First-principles data

## cherepanovite (RhAs), after r2SCAN structural relaxation, unit cell with b < a < c
r²SCAN results
specific Sharvin conductance, (111) plane: 0.367 ×10¹⁵ S/m²

## titanium arsenide TiAs2 [Pnnm, no. 58], crystal structure from r2SCAN, cell edges c, a, b in order of increasing length
GGA-PBEsol results
specific Sharvin conductance, (111) plane: 0.132 ×10¹⁵ S/m²